First-principles data

We ran r2SCAN meta-GGA on CaFeGe2 (Cmcm, no. 63) and found that its atomic volume is 19.4 A^3/atom.
We ran DFT (PBEsol) on SrRhPdO6 (P312) and found that its atomic volume is 13.6 A^3/atom.
We ran r2SCAN+rVV10 on Ni3P2 (P-4m2, no. 115) (uniaxial strain ∥ [100]: +1%) and found that its atomic volume is 12.0 A^3/atom.
We ran r2SCAN+rVV10 on Ba2NiSi2Zn3 (P3m1, no. 156) and found that its atomic volume is 22.3 A^3/atom.